First-principles data

Compound & System & Functional & Remark & CBM depth below vacuum [eV] \\
\hline
PbAt2 & free-standing 2D crystal & HSE06 hybrid DFT & - & 3.68 \\
Ca2In2S5 & free-standing 2D crystal, bilayer, 180° twist, S on top of S & HSE12 & - & 4.32 \\
PbZnSeTe & sheet & v2-sregTM & doubtful & 4.27 \\
SnAt2 & sheet, two layers, parallel, At over Sn & rVV10 & - & 4.18 \\